First-principles data

crystal; space group; theory; calculated minimum direct band gap [eV]
MgGeF4; Pmn2_1; DFT-LDA; 4.119